We ran DFT-r2SCAN on amorphous InGaZnO4 of low density (4.75 g/cm³) (remark: a learned potential made the glass) and found that its P(CN = 4) for Ga is 90 % and its P(CN = 5) for Ga is 10 %.
When amorphous In-Ga-Zn oxide (In:Ga:Zn = 2:2:1) is calculated with DFT-r2SCAN (remark: a learned potential made the glass), the P(CN = 4) for Ga is 70 %, the P(CN = 5) for Ga is 28 % and the P(CN = 6) for Ga is 2 %.